First-principles data

the reaction RhO(CH2CHCH2)* → Rh(CH2CHCH2)* + O* on Rh(211) by rev-vdW-DF2 -> Rh-O bond length in the transition state (breaking bond) 2.40 Å, transition-state imaginary-mode wavenumber with immobile slab atoms, sign dropped 142 1/cm, net QTAIM charge on the adsorbate in the transition state -0.67 e, ZPE correction to the forward barrier 0.00 eV